Computed values

Cd4Sn5GeO16 (space group P-1), neutral O vacancy (site 5 of 8), 26-atom cell, from the pure elements
functional: r2SCAN+rVV10
remark: doubtful: it includes the strain energy of another functional's geometry
energy of formation: 3.19 eV

germanium phosphide (space group P-3m1), sheet, 1 monolayer
functional: DFT (LDA)
cleavage energy: 0.42 J/m2

SnSi5C3Ge3 (space group Pmm2), neutral antisite Sn on the Si sublattice (Sn_Si) (site 4 of 5), 48-site supercell
functional: HSEsol
DOS within ~0.4 eV of EF: 0.052 states/eV per atom

Sn5Ge3Si4 (space group Pm), Bi substituting for Sn (site 5 of 5), 1 in 10
functional: hybrid DFT (HSE06)
ΔE_sub: 0.84 eV